Computed values

compound & symmetry & system & functional & hole effective mass m_h* harmonically averaged over directions [m_0] \\
\hline
Pb₂KC₂O₆F & P6₃/mmc & 2D form, 2 monolayers & rVV10 & 1.923 \\
ScBi2SbSe6 & Cm & sheet, 2 layers & rVV10 & 1.140 \\